Computed values

Formula, System, Theory, Wiberg bond order (WBO) of the silicon–antimony bond to the leaving group, Intrinsic atomic orbital partial charge on the central silicon atom [e], IAO-derived partial atomic charge on the Sb being displaced [e]
second transition state in the aqueous oxidation of the Si-Sb bond of SiF3-SbH2 (a cluster model of antimony-doped silicon) by H2O2, "3 further explicit waters, etchant at 1 mol/L, multistep oxidation; at this point: Sb-O forms, Si-Sb breaks, O-O breaks and H transfer", ωB97M-V/SMD//B3LYP-D4, 0.70, 1.73, 0.16